Calculated properties

We ran DFT-HSE06 on Bi substituting for Sn (Bi(Sn)) in Sn2MnBa3O9 (P-3m1, No. 164) (1/4 substitution) (remark: doubtful: the moment doesn't fit the electron count, so bands are partly filled on this k-mesh) and found that its theoretical widest gap in the density of states around EF is 0.807 eV, its theoretical energy gap between occupied and unoccupied states is 0.000 eV, its net spin magnetization integrated over the cell is 6.5 μB and its maximum spin magnetic moment on a single atom is 3.144 μB.
We ran DFT-r2SCAN on Pd substituting for Cu (Pd(Cu)) in wurtz-stannite Cu2MgSiSe4 (1/8 substitution) and found that its theoretical widest gap in the density of states around EF is 0.989 eV and its theoretical energy gap between occupied and unoccupied states is 0.201 eV.